Simulation summary

r2SCAN meta-GGA gives CoRuPd4Al6 in I4/mmm a mass per unit volume of 7.622 g/cm3, a mean nearest-neighbour (NN) spacing of 2.580 angstrom, a lattice parameter along the a axis of 4.144 angstrom, a c of 18.97 angstrom, a mean interatomic distance between cobalt and its 8 nearest neighbouring atoms of 2.519 angstrom and a mean interatomic distance between ruthenium and its 8 nearest neighbouring atoms of 2.519 angstrom.
GGA-PBEsol gives Lu2ZnC in P63/mmc, #194 a density of states within about 0.2 eV of the Fermi energy of 0.939 states/eV per atom, a VRH shear modulus G of 19.30 GPa, a Hill Young's modulus EH of 53.22 GPa, a C11 of 137.2 GPa, a C12 of 51.59 GPa and a C13 of 57.01 GPa.